Computed values

Compound  Symmetry  Case  measured  Method  Remark  E_form [eV atom⁻¹]
CSi11  Pmm2, No. 25  -  -  DFT (PBE)  -  0.11
ordered Ga0.25Al0.75N  Pmc2_1, No. 26  Pmc21 order with 33% unlike pairs  -  DFT (PBE)  -  -1.17
tantalum disilicide (TaSi2)  Cmcm, No. 63  -  TaSi2 (P6222): formation enthalpy -0.403 eV/atom (298 K)  MACE-MPA-0 (machine-learned potential)  -  -0.35
ordered In0.75Ga0.25Te0.5Se0.5  P3m1, No. 156  -  -  PBE+D3(BJ)  -  -0.38
ordered W0.5Mo0.5O3  P2_1/m, No. 11  P21/m order with 33% unlike pairs  -  rev-vdW-DF2  -  -2.15
CdZnSe2  P-4m2  -  -  DFT (PBEsol)  -  -0.60
Sn2W2MoS10  -  two-dimensional (2D) nanosheet  -  DFT (r2SCAN)  -  -0.48
Mo4IrPt2Ag  Pmm2, No. 25  -  -  DFT (PBE)  -  -0.10
Y2Fe3Ge5  Ibam  -  -  DFT (PBE)  -  -0.48
MgZn6O7  R3m, No. 160  -  -  SevenNet-0+D3(BJ) (machine-learned potential)  -  -1.65
ordered In0.5Ga0.5AlO3  R3, No. 146  -  -  DFT (PBE)  doubtful: it includes the strain energy of another functional's geometry  -2.26
ordered Ca0.5Ba0.5TiO3  P4/mmm, No. 123  -  -  DFT-LDA  doubtful: it includes the strain energy of another functional's geometry  -3.49